Simulation summary

r²SCAN+rVV10 run on monoclinic As2Te3, Te-site Si (SiTe), 4i site, CN = 3 (As), mean d = 2.82 Å finished: silicon Bader net charge at a total defect charge of 0 = 0.56 e, silicon Bader net charge at a total defect charge of -2 = 0.58 e
DFT (r2SCAN) run on wurtzite AlN, Hf–N defect pair (Hf_Al–N_i), charge -2, Cs symmetry, local vibrational mode: the highest of 3 finished: fractional contribution to the kinetic energy of the mode from one nitrogen atom located 2.28 Å from the defect nitrogen = 0.75, kinetic energy fraction of the mode localized on an Al atom near the defect = 0.12, fractional contribution of the defect's nitrogen atom to the kinetic energy of the mode = 0.10
DFT-PBEsol run on P-doped wurtzite Al0.75Sc0.25N (2.08% anion substitution), stress-free, Al36Sc12PN47 SQS supercell, one configuration, monodomain (remark: not checked against measurements) finished: piezoelectric stress coefficient e33 = 2.32 C/m2, piezoelectric stress coefficient e31 = -0.72 C/m2, piezoelectric stress coefficient e15 = -0.26 C/m2, effective thin-film piezoelectric coefficient e31,f = -1.98 C/m2
DFT (r2SCAN) run on amorphous indium gallium zinc oxide with an atomic ratio of In:Ga:Zn = 1:4:1, O atom (bonded to 2 Ga and 1 Zn; 3.14 Å from the defect) at an O vacancy holding two H (charge +2; as one H on metal and a hydroxyl; the missing O was bonded to 1 In and 2 Ga; nearest metals Ga at 1.6 Å, Ga at 2.0 Å, In at 2.6 Å, Ga at 3.2 Å and Ga at 3.3 Å) (remark: not checked against measurements; a learned potential made the glass; without the cell's charged background, about 0.2 eV higher per unit of positive charge; with the core hole its sign may differ) finished: initial-state O 1s core-level shift (CLS) from the mean O binding energy in the defect-free film = -0.18 eV, defect-induced initial-state shift in the O 1s binding energy of the same atom = 0.09 eV
optB88-vdW//rev-vdW-DF2 run on the reaction Al(CH3CH(CH2)CH3)2(N(CH3)2)* → Al(CH3CH(CH2)CH3)2* + N(CH3)2* on Al-terminated γ-TiAl(110) (remark: the same calculation in rev-vdW-DF2 missed its lab check) finished: activation energy from the adsorbed reactant = 0.68 eV, TS energy vs. gas-phase reactant = -1.28 eV
LAK on r²SCAN geometries run on amorphous indium gallium zinc oxide with an atomic ratio of In:Ga:Zn = 1:3:2, O atom (bonded to 3 Ga and 1 Zn at 1.88 to 2.18 Å), pristine structure from quench run 7 (remark: such values missed their lab check; a learned potential made the glass) finished: ¹⁷O C_Q = -1.78 MHz
PBE0-D3(BJ)//ωB97X-D3(BJ) run on gaseous VO, name: vanadium monoxide finished: adiabatic IP = 7.46 eV
hybrid DFT (HSE06) run on HfSiO4 (I41/amd), interstitial Cl (remark: the guest may have taken a host atom's site; this charge state isn't settled) finished: nearest-neighbour Cl–Hf distance, charge state -3 = 2.39 Å
hybrid DFT (HSE06) run on •C≡Si3 center with H added close to the interface of Al2O3 with (0001)-oriented 4H-SiC, at a depth of 1.1 Å in 4H-SiC, measured from interface 2 between its C face (000-1) and Al2O3 (remark: one site in one model; a lower structure may be missing; this method missed its lab check) finished: binding energy with respect to atomic H (positive = exothermic binding), q = 0 → 0 = 4.21 eV, hydrogen binding energy referenced to the isolated atom (εF = E_VBM of 4H-SiC, positive if favorable) = 4.21 eV, binding energy relative to an isolated H atom with the Fermi level at midgap of 4H-SiC (positive = bound) = 3.91 eV, H binding energy relative to the gas-phase atom (positive when bound, electron chemical potential at the 4H-SiC CBM) = 2.34 eV
rev-vdW-DF2 run on As_Ni in the outermost plane of δ-Ni2Si(100) (Ni termination), indexed with b < a < c (remark: this method missed its lab check on pure metals; metastable, as the impurity lies lower away from the site) finished: segregation energy relative to the equivalent site 4.4 Å below the surface (negative if this site is favored) = -2.94 eV
r²SCAN+rVV10 run on SiHMe3 adsorbed on bare monoclinic ZrO2(-111), coverage 0.75 per nm², intact (remark: not checked against measurements; at best metastable, as a reacted form is lower in r2SCAN+rVV10) finished: electronic adsorption energy ΔE_ads, exothermic negative = -0.87 eV
optB88-vdW//rev-vdW-DF2 run on elementary step cyclo[C(CH2CH3)CH2CH2CH2CHCH]* → cyclo[C(CH2CH3)CH2CH2CHCHCH]* + H* on the Mo(321) surface (remark: not checked against measurements) finished: reaction energy at infinite separation of the adsorbed species = -0.38 eV
rev-vdW-DF2 on r²SCAN+rVV10 geometries run on single Ir adatom on suspended graphene with one C vacancy, biaxially stretched by 6% (remark: not checked against measurements; leaving the opening costs more) finished: penetration barrier through the sheet from the landing site = 1.05 eV
RPBE on r²SCAN geometries run on cubic NiAl intermetallic (Pm-3m, cubic), Ni-site Cu (CuNi) (remark: not checked against measurements) finished: solution energy of Cu relative to bulk Cu and bulk Ni = 0.76 eV
LAK + defect scattering theory run on AuAl (P21/m), interstitial Al, cell with β = 92° (remark: not checked against measurements) finished: Δρ0,avg/c in the dilute limit = 8.74 μΩ cm per at.%
CCSD(T)//ωB97X-D3(BJ) run on reaction CrOF2(g) + e⁻ → CrOF(g) + F⁻(g) (remark: not checked against measurements; some of this molecule's thresholds have a large triples correction) finished: thermochemical threshold at 0 K = 1.72 eV
HISS run on H interstitial in amorphous In-Zn-O (In:Zn = 1:3), model 3 (153 atoms/cell), Fermi level at EC, reservoir ½H2 (remark: a learned potential made the glass; the activation energy is too high, to judge by measurements) finished: sum of the lowest formation energy and the long-range migration barrier, charge +1 = 0.14 eV
hybrid DFT (HSE06) run on alpha-Si3N4, interstitial Pt (Pt_i) (remark: a lower state may be missing; a further charge may be stable; this method missed its lab check) finished: highest stable charge state = 2 e
HSE06 ΔSCF on r²SCAN geometries run on amorphous InGaZnO4 (cooled at 270 K/ps), O atom (neighbours Ga at 1.85 Å (which has 5 O), Zn at 1.99 Å (3 O), In at 2.10 Å (6 O); 2.76 Å from the defect) at an O vacancy holding one H (charge +1; as H on metal; the missing O was bonded to 2 In and 2 Zn; nearest metals Zn at 1.8 Å, Zn at 1.8 Å, In at 2.6 Å, In at 2.7 Å and Ga at 2.8 Å) (remark: not checked against measurements; a learned potential made the glass; without the cell's charged background, about 0.2 eV higher per unit of positive charge) finished: ΔEB(O 1s) with respect to the pristine-film O average = -0.08 eV
RPBE//rev-vdW-DF2 run on the reaction MoNBr2* → MoNBr* + Br* on Mo/N-terminated β-Mo2N(001) (remark: this method puts whole depositions too far uphill) finished: reaction energy at infinite separation of the adsorbed species = -0.32 eV
ωB97M-V/SMD//B3LYP-D4 run on the aqueous cleavage of the Si-O bond of SiF2-O in the ring SiF2O(SiH2O) (a cluster model of strained SiO2) by water, 3 further explicit waters, in pure water, associative path (remark: this method missed its lab check; no saddle was found, so a constrained structure stands in for it) finished: electronic energy of the first transition state (Si-O bond formation) relative to the separated reactants = -17.0 kJ/mol
r²SCAN+rVV10//rev-vdW-DF2 run on the reaction PF* → F* + P* on Ru(0001) (remark: the same calculation in rev-vdW-DF2 missed its lab check) finished: activation energy from the adsorbed reactant = 0.96 eV
ωB97M(2)//PBE0-D3(BJ) run on gas-phase reaction Zr(NMe2)3 → Zr(NMe2)2 + NMe2 (remark: not checked against measurements; a ground state's spin is unsure) finished: bond dissociation enthalpy at 298 K = 385.2 kJ/mol
r²SCAN+rVV10 run on bare monoclinic HfO2(-111), C atom (in C2H3O2; bonded to 3 H and C) of reacted acetic acid (split into C2H3O2 (on Hf) and H (on O)), coverage 0.76 per nm² (remark: other products may be lower) finished: C-H bond distance = 1.09 Å, r(C-C) = 1.49 Å, height relative to the topmost heavy atom of the surface before adsorption = 2.6 Å
HSE06 on r²SCAN geometries run on amorphous indium gallium zinc oxide with an atomic ratio of In:Ga:Zn = 1:2:1, O atom (neighbours Ga at 1.86 Å (which has 4 O), Zn at 1.95 Å (3 O), In at 2.10 Å (5 O); 2.91 Å from the defect) at an O vacancy (charge +1; the missing O was bonded to 2 Ga and 1 Zn; nearest metals Ga at 1.9 Å, Zn at 1.9 Å, Ga at 1.9 Å, Ga at 3.1 Å and Ga at 3.3 Å) (remark: not checked against measurements; a learned potential made the glass; the structure isn't a minimum in HSE06; this form is never the stable one in HSE06) finished: Fermi contact coupling A_iso of ¹⁷O = -20.3 MHz, ¹⁷O hyperfine principal value (smallest in magnitude) = -14.4 MHz, principal ¹⁷O hyperfine coupling constant of intermediate magnitude = -14.5 MHz, largest-magnitude principal value of the ¹⁷O hyperfine tensor = -32.0 MHz
rev-vdW-DF2 on r²SCAN+rVV10 geometries run on single V atom on free-standing graphene with an N-doped divacancy (4 rim C atoms replaced by N) (remark: not checked against measurements; leaving the opening costs more) finished: penetration barrier through the sheet from the landing site = 0.19 eV
ωB97X-D3(BJ) run on gaseous Ru(dmbd)(CO)3⁻, doublet, rearranged, anion of: tricarbonyl(2,3-dimethylbutadiene)ruthenium finished: shortest Ru–C distance = 1.865 Å
RPBE//rev-vdW-DF2 run on Co(CO)3(NO)* fragmentation step giving Co(CO)3* + NO* on a CoAl(110) slab with an Al/Co mixed termination (remark: the program warned about an electronic state; no saddle was found on the path) finished: Ea along the proposed path (from the adsorbed reactant) = 0.07 eV, apparent activation energy along the proposed path, relative to the reactant in the gas phase = -1.03 eV
PBE0-D3(BJ)//ωB97X-D3(BJ) run on the gas-phase dissociative electron attachment e⁻ + AlH3(OMe2) → AlH3⁻ + Me2O (remark: not checked against measurements) finished: thermochemical threshold at 0 K = 0.46 eV
r²SCAN + T-matrix and Boltzmann transport run on zinc-blende BP (F-43m, cubic), B-site W (WB), defect conc. 1E20/cm3, q = +1, 2 unpaired e⁻, excl. free-carrier scattering (remark: this method missed its lab check on dopants that give free carriers; leaves out scattering by the defect's spin or reorientation) finished: κph at T = 200 K = 140 W/(m K), κph at T = 400 K = 89.1 W/(m K), κph at T = 600 K = 70.0 W/(m K)
PBEsol on rescaled r²SCAN geometries run on cubic Al3Sc intermetallic (Pm-3m, cubic), free-standing (111) nanofilm (thickness 1.18 nm), slab of 5 atomic layers, ordered O adlayer (3.5 atoms/nm²) on the top surface, 300 K, transport along [10-1] (remark: not checked against measurements) finished: ballistic conductance per unit width at E − EF = -0.2 eV = 5.97 G₀/nm, ballistic conductance per unit width at E − EF = -0.1 eV = 5.64 G₀/nm, ballistic conductance per unit width at E − EF = +0.1 eV = 5.41 G₀/nm, ballistic conductance per unit width at E − EF = +0.2 eV = 5.13 G₀/nm
CCSD(T)//ωB97X-D3(BJ) run on the gas-phase dissociative electron attachment e⁻ + ZrCl2Br2 → ZrCl2Br + Br⁻ (remark: not checked against measurements) finished: thermochemical threshold at 0 K = 0.93 eV